optB88-vdW gives a (010)-oriented surface of Ag2SiTe3 in P2_1/c (7.3 Å thin film) an electron affinity of 4.69 eV.
EV93 gives a (001)-oriented surface of AgSe2Y in P2_12_12_1 (20.4 Å thin film) an electron affinity of 3.92 eV.
HISS gives a (11-20)-oriented surface of Sn2SrTe3 in P-3m1 (6.8 Å thin film) an electron affinity of 3.74 eV.
HSE06+D3 predicts that a sheet of S4Sb6Te5 in C2/m (1L nanosheet) has an electron affinity of 4.56 eV.
TM predicts that a (101)-oriented surface of BaFGaSb in P4/nmm (8.3 Å thin film) has an electron affinity of 3.41 eV.
HSE06 predicts that a (001)-oriented surface of La2O6SnSr in P2_1/c (9.0 Å thin film) has an electron affinity of 2.48 eV.
r²SCAN gives the (100) surface of Rb2NaZrOF5 in I4mm (12.3 Å film) an electron affinity of 1.33 eV.
r²SCAN predicts that a (11-20)-oriented surface of CuIrS2 in R-3m (14.3 Å thin film) has an electron affinity of 4.92 eV.
r²SCAN predicts that a (100) film of RbCaSb (about 11 Å thick, with Sr for the outermost Ca) has an electron affinity of 1.81 eV.
LDA predicts that the (100) surface of CsAlCl4 in Pnma (17.5 Å film) has an electron affinity of 2.19 eV.
r²SCAN gives the (101) surface of SrBe2P2 in I4/mmm (10.5 Å film) an electron affinity of 3.82 eV.
PBEsol predicts that a (100)-oriented surface of ordered Cd0.2Zn0.8O in I-4 (3.7 Å thin film) has an electron affinity of 5.01 eV.
HSE06 gives the (11-20) surface of Li2BaSrSb2 in P-3m1 (12.1 Å film) an electron affinity of 2.30 eV.
r2SCAN+D3(BJ) predicts that a (010)-oriented surface of magnesium titanate in P-1 (9.7 Å thin film) has an electron affinity of 3.78 eV.
r²SCAN predicts that a (10-10)-oriented surface of LuNaSe2 in R-3m (10.4 Å thin film) has an electron affinity of 4.23 eV.
r2SCAN+D3(BJ) gives a sheet of Au2BrI in P42cm (2 layers) (remark: doubtful) an electron affinity of 2.97 eV.